{"formula": "surface-fluorinated β-Ga2O3(010), 11.6 F nm⁻²", "case": "ligand transfer F* + Al(CH3)3 → CH3* + AlF(CH3)2, which hands CH3 to a top Ga atom (originally bonded to 3 F and 2 O), 1.37 nm² cell", "xc": "ωB97M-V//r2SCAN+rVV10", "remark": "r2SCAN+rVV10 missed its lab check on barriers; the saddle may be that of another motion; the surface is metastable, as it has a lower form", "energy of the TS referenced to the separated reactants [eV]": -2.14, "reverse reaction barrier with the products still adsorbed [eV]": 0.71, "largest cumulative energy rise from any state to a later one on the reaction and desorption pathway [eV]": 1.73}
{"formula": "bare Ru(0001)", "case": "reaction HfCp(NMe2)3 → Hf(C5H5)(NMe2)2* + NMe2* (HfCp(NMe2)3 = (cyclopentadienyl)tris(dimethylamido)hafnium) at a full inhibitor layer of CF3COOH (bound by CF3COOH → C2O2F3* + ½ H2; 6.3 per nm²), 1.57 nm² cell", "xc": "optB88-vdW//r2SCAN+rVV10", "remark": "not checked against measurements; a surface atom is drawn up, over an unknown barrier; its electronic state is in doubt; the top may be a constrained point on the way into the layer", "transition-state energy referenced to the reactants at infinite separation [eV]": 5.43, "ΔE‡ shift of the TS level by the inhibitor (inhibited − uninhibited, best site on each) [eV]": 7.13}
{"formula": "a-SiO2 slab with 4.1 surface OH per nm²", "case": "reaction [CH3O3S]* + HfCp(NMe2)3 → NMe2* + [CH3O3S]Hf(C5H5)(NMe2)2 (HfCp(NMe2)3 = (cyclopentadienyl)tris(dimethylamido)hafnium) at a full inhibitor layer of methanesulfonic acid (bound by MeSO3H + OH* → CH3SO3* + H2O; 3.4 per nm²), less one molecule per cell,, 1.45 nm² cell", "xc": "optB88-vdW//r2SCAN+rVV10", "remark": "not checked against measurements; one patch of a glass that a learned potential made; the slab has a lower form", "transition-state energy referenced to the reactants at infinite separation [eV]": -0.32, "reaction barrier from the adsorbed state [eV]": 0.73, "energy of the adsorbed products relative to the separated reactants [eV]": -1.52, "reaction energy including product desorption, relative to the separated reactants [eV]": -0.65}
{"formula": "bare W(110)", "case": "reaction Hf(NMe2)4 → Hf(NMe2)3* + NMe2* (Hf(NMe2)4 = tetrakis(dimethylamido)hafnium) at a full inhibitor layer of methanesulfonic acid (bound by MeSO3H → CH3SO3* + ½ H2; 6.1 per nm²), 1.48 nm² cell", "xc": "r2SCAN+rVV10", "remark": "not checked against measurements; an inhibitor lifts off the surface, over an unknown barrier; from a constrained structure, not a true saddle; includes a rearrangement of the surface; the inhibitors move aside, over an unknown barrier", "transition-state energy referenced to the reactants at infinite separation [eV]": 3.09, "reaction barrier from the adsorbed state [eV]": 3.89, "ΔE‡ shift of the TS level by the inhibitor (inhibited − uninhibited, best site on each) [eV]": 6.68}
{"formula": "a-Al2O3 slab with 7.2 surface OH per nm²", "case": "reaction Mo(cht)(CO)3 → Mo(cht)(CO)2* + CO (Mo(cht)(CO)3 = tricarbonyl(cycloheptatriene)molybdenum) at a full inhibitor layer of ethanol (bound by EtOH + OH* → C2H5O* + H2O; 5.4 per nm²), less one molecule per cell,, 1.11 nm² cell", "xc": "rev-vdW-DF2//r2SCAN+rVV10", "remark": "not checked against measurements; from a constrained structure, not a true saddle; one patch of a glass that a learned potential made; the slab has a lower form", "transition-state energy referenced to the reactants at infinite separation [eV]": 2.63, "reaction barrier from the adsorbed state [eV]": 3.47, "ΔE‡ shift of the TS level by the inhibitor (inhibited − uninhibited, best site on each) [eV]": 2.20}
{"formula": "bare TiN(100)", "case": "reaction RuCp2 → C10H9Ru* + H* (by C-H scission, with the H going to the surface's N; RuCp2 = bis(cyclopentadienyl)ruthenium) at a full inhibitor layer of butylphosphonic acid (bound by BuPO3H2 → PC4H10O3* + ½ H2; 5.6 per nm²), less one molecule per cell,, 1.78 nm² cell", "xc": "optB88-vdW//r2SCAN+rVV10", "remark": "not checked against measurements; a structure isn't fully relaxed; from a constrained structure, not a true saddle", "transition-state energy referenced to the reactants at infinite separation [eV]": 4.37, "reaction barrier from the adsorbed state [eV]": 5.21, "ΔE‡ shift of the TS level by the inhibitor (inhibited − uninhibited, best site on each) [eV]": 4.06}
{"formula": "amorphous Si3N4 with 4.3 NH2 and 4.3 NH per nm²", "case": "reaction [C5H7O2]* + MoO2Cl2 → Cl* + [C5H7O2]MoO2Cl at a full inhibitor layer of acetylacetone (enol) (bound by Hacac + NH2* → C5H7O2* + NH3; 3.4 per nm²), less one molecule per cell,, 1.16 nm² cell", "xc": "r2SCAN+rVV10", "remark": "not checked against measurements; its edge-sharing tetrahedra may be unusually reactive; one patch of a glass that a learned potential made; the slab has a lower form", "transition-state energy referenced to the reactants at infinite separation [eV]": 1.69, "reaction barrier from the adsorbed state [eV]": 2.71, "energy of the adsorbed products relative to the separated reactants [eV]": -0.08, "reaction energy including product desorption, relative to the separated reactants [eV]": 0.04}
{"formula": "SiOCN (amorphous, 11 at% H, model formula Si40O40N18C10H14)", "case": "reaction Si-N + H2 → Si-H + H-N of one molecule with one Si-N bond, lowest found in a search over such bonds", "xc": "r2SCAN+rVV10", "remark": "barely checked against measurements; the glass is a bond-switching model; probably about 0.2 eV too low, to judge by coupled cluster on molecules", "E_TS (vs. free gas + empty glass) [eV]": 1.77}
{"formula": "clean molybdenum (110) surface", "case": "reaction AlEt3 → AlEt2* + Et* (AlEt3 = triethylaluminium) at a full inhibitor layer of (dimethylamino)trimethylsilane (bound by SiMe3(NMe2) → SiC5H14N* + ½ H2; 2.0 per nm²), less one molecule per cell,, 1.54 nm² cell", "xc": "optB88-vdW//r2SCAN+rVV10", "remark": "not checked against measurements", "transition-state energy referenced to the reactants at infinite separation [eV]": -2.05, "reaction barrier from the adsorbed state [eV]": 0.26, "ΔE‡ shift of the TS level by the inhibitor (inhibited − uninhibited, best site on each) [eV]": 0.02, "energy of the adsorbed products relative to the separated reactants [eV]": -2.59}
{"formula": "a-HfO2 slab with 6.7 surface OH per nm²", "case": "reaction HfCl4 → HfCl3* + Cl* at a full inhibitor layer of bis(dimethylamino)dimethylsilane (bound by SiMe2(NMe2)2 + H* → SiC4H12N* + C2H7N; 1.7 per nm²), 1.19 nm² cell", "xc": "optB88-vdW//r2SCAN+rVV10", "remark": "not checked against measurements; includes a rearrangement of the surface; one patch of a glass that a learned potential made", "transition-state energy referenced to the reactants at infinite separation [eV]": -1.06, "reaction barrier from the adsorbed state [eV]": 1.07, "ΔE‡ shift of the TS level by the inhibitor (inhibited − uninhibited, best site on each) [eV]": 0.94, "energy of the adsorbed products relative to the separated reactants [eV]": -1.17}
{"formula": "a-SiCN:H with 21 at.% H (modeled as Si46N32C26H28)", "case": "reaction Si-H + H2O → Si-OH + H2 of one molecule with one Si-H bond, at one 1.49 Å bond picked for a low transition state, with the attacked Si bonded to 1 H, 1 N and 2 C, and the leaving H to 1 Si", "xc": "r2SCAN+rVV10", "remark": "barely checked against measurements; the glass is a bond-switching model; other bonds change too; this glass's gap and easiest reactions may be those of defects; probably about 0.2 eV too low, to judge by coupled cluster on molecules", "E_TS (vs. free gas + empty glass) [eV]": 0.89, "E_act with respect to the molecule's most favorable state next to the bond [eV]": 1.75}
{"formula": "(111)-oriented germanium in which every top surface atom carries one H atom", "case": "etch step (*Ge)3Ge(OH) + HF(g) → (*Ge)2GeF(OH) + *GeH (HF breaking the Ge-Ge back bond), 1.25 nm² cell", "xc": "RPBE//r2SCAN+rVV10", "remark": "r2SCAN+rVV10 missed its lab check on barriers; a structure isn't fully relaxed", "ΔE‡ measured from the separated reactants [eV]": 1.97}
{"formula": "phosphosilicate glass (PSG) with P:Si = 1:8 (Si32P4O74 model)", "case": "reaction P-O + NH3 → P-NH2 + H-O of one molecule with one P-O bond, at one 1.55 Å bond picked as typical, with the attacked P bonded to 4 O, and the leaving O to 1 P and 1 Si at an angle of 147° to the bond", "xc": "PBE0-D3(BJ) on r2SCAN+rVV10 geometries", "remark": "barely checked against measurements; the glass is a bond-switching model; probably about 0.2 eV too low, to judge by coupled cluster on molecules", "E_TS (vs. free gas + empty glass) [eV]": 1.59, "E_act with respect to the molecule's most favorable state next to the bond [eV]": 1.90}
{"formula": "a-SiCN:H with 39 at.% H (modeled as Si36N22C28H54)", "case": "reaction Si-C + H2S → Si-SH + H-C of one molecule with one Si-C bond, at one 1.89 Å bond picked for a low transition state and for a low product, with the attacked Si bonded to 1 H, 1 N and 2 C, and the leaving C to 1 H and 3 Si at angles of 90°, 110° and 146° to the bond", "xc": "r2SCAN+rVV10", "remark": "barely checked against measurements; the glass is a bond-switching model; probably about 0.2 eV too low, to judge by coupled cluster on molecules", "E_TS (vs. free gas + empty glass) [eV]": 1.20, "E_act with respect to the molecule's most favorable state next to the bond [eV]": 1.66}
{"formula": "amorphous HfF4", "case": "ligand transfer F* + AlCl(CH3)2 → Cl* + AlF(CH3)2, which hands Cl to a top Hf atom (originally bonded to 6 F), 1.39 nm² cell", "xc": "ωB97M-V//r2SCAN+rVV10", "remark": "r2SCAN+rVV10 missed its lab check on barriers; a barrierless path may exist; a lower path may exist; much of the barrier may be the way back from a partly reacted state; one site of one small amorphous model", "energy of the TS referenced to the separated reactants [eV]": -0.85, "reverse reaction barrier with the products still adsorbed [eV]": 0.68}
{"formula": "amorphous WO3 with 4.1 OH per nm² (a model of tungsten's native oxide)", "case": "reaction Mo(C6H6)2 → Mo(C6H6)* + C6H6, 1.46 nm² cell", "xc": "rev-vdW-DF2//r2SCAN+rVV10", "remark": "r2SCAN+rVV10 missed its lab check on barriers; a lower path may exist; a structure isn't fully relaxed; from a constrained structure, not a true saddle; may be too low, as electrons probably enter the slab's coarsely sampled conduction band; one patch of a glass that a learned potential made", "transition-state energy referenced to the reactants at infinite separation [eV]": -0.20}
{"formula": "a-Ta2O5 slab with 4.7 surface OH per nm²", "case": "reaction O-H* + Ru(EtCp)2 → O-Ru(EtCp)* + EtCpH (Ru(EtCp)2 = bis(ethylcyclopentadienyl)ruthenium) at a full inhibitor layer of aniline (bound by aniline + OH* → C6H6N* + H2O; 3.9 per nm²), less one molecule per cell,, 1.27 nm² cell", "xc": "ωB97M-V//r2SCAN+rVV10", "remark": "not checked against measurements; from a constrained structure, not a true saddle; one patch of a glass that a learned potential made; the slab has a lower form", "transition-state energy referenced to the reactants at infinite separation [eV]": 0.42, "ΔE‡ shift of the TS level by the inhibitor (inhibited − uninhibited, best site on each) [eV]": 0.17}
{"formula": "bare Cu(111)", "case": "reaction [C3H6Cl2Si]H* + RuO4 → [C3H6Cl2Si]ORuO2(OH)* at a full inhibitor layer of trichloro(propyl)silane (bound by Si(nPr)Cl3 → SiC3H7Cl2* + Cl*; 2.0 per nm²), 1.48 nm² cell", "xc": "rev-vdW-DF2//r2SCAN+rVV10", "remark": "not checked against measurements; an unconfirmed saddle", "transition-state energy referenced to the reactants at infinite separation [eV]": 0.60, "reaction barrier from the adsorbed state [eV]": 1.13}
{"formula": "clean cobalt (0001) surface", "case": "reaction MoO2Cl2 → MoO2Cl* + Cl* at a full inhibitor layer of acetic acid (bound by AcOH → C2H3O2* + ½ H2; 6.8 per nm²), less one molecule per cell,, 1.47 nm² cell", "xc": "optB88-vdW//r2SCAN+rVV10", "remark": "not checked against measurements; the inhibitors move aside, over an unknown barrier", "transition-state energy referenced to the reactants at infinite separation [eV]": -1.17, "reaction barrier from the adsorbed state [eV]": 0.21, "energy of the adsorbed products relative to the separated reactants [eV]": -1.42}
{"formula": "bare C54-TiSi2(001)", "case": "reaction Hf(NMe2)4 → C8H23HfN4* + H* (by C-H scission; Hf(NMe2)4 = tetrakis(dimethylamido)hafnium) at a full inhibitor layer of trimethoxy(propyl)silane (bound by Si(nPr)(OMe)3 → SiC5H13O2* + CH3O*; 1.3 per nm²), 1.57 nm² cell", "xc": "r2SCAN+rVV10", "remark": "not checked against measurements; an unconfirmed saddle; the slab has a lower form", "transition-state energy referenced to the reactants at infinite separation [eV]": 0.11, "reaction barrier from the adsorbed state [eV]": 0.90, "ΔE‡ shift of the TS level by the inhibitor (inhibited − uninhibited, best site on each) [eV]": 2.57}
{"formula": "porous organosilicate glass (SiCOH) with a CH3:Si ratio of 2:3 (Si27C18O45H54 model)", "case": "reaction Si-O + HF → Si-F + H-O of one molecule with one Si-O bond, at one 1.64 Å bond picked for a low transition state, with the attacked Si bonded to 3 O and 1 C, and the leaving O to 2 Si at an angle of 128° to the bond", "xc": "PBE0-D3(BJ) on r2SCAN+rVV10 geometries", "remark": "barely checked against measurements; the glass is a bond-switching model; probably about 0.2 eV too low, to judge by coupled cluster on molecules", "E_TS (vs. free gas + empty glass) [eV]": 0.80, "E_act with respect to the molecule's most favorable state next to the bond [eV]": 1.06}
{"formula": "hydrogenated amorphous silicon-carbon alloy (a-SiC:H) with 42 at.% H (model composition Si40C44H60)", "case": "reaction Si-Si + HCl → Si-Cl + H-Si of one molecule with one Si-Si bond, at one 2.28 Å bond picked for a low transition state, with the attacked Si bonded to 2 C and 2 Si, and the leaving Si to 3 C and 1 Si at angles of 103°, 112° and 117° to the bond", "xc": "r2SCAN on r2SCAN+rVV10 geometries", "remark": "barely checked against measurements; the glass is a bond-switching model; other bonds change too; probably about 0.2 eV too low, to judge by coupled cluster on molecules", "E_TS (vs. free gas + empty glass) [eV]": 1.44, "E_act with respect to the molecule's most favorable state next to the bond [eV]": 0.98}